Q: What does LAK + Landauer transport give for B-doped Σ7 (111) twist grain boundary in fcc Cu (interstitial solute, areal density 0.86 nm⁻²) (remark: the same calculation in r2SCAN missed its lab check on pure metals' clean boundaries; the solute changed the boundary's structure; may not be converged)?
A: The increase in resistance-area product over the clean boundary is 0.035 fΩ m², the area-normalized resistance is 0.140 fΩ m², the mean electron reflection probability is 13.5 % and the Landauer–Büttiker conductance per unit area is 0.9651 ×10¹⁵ S/m².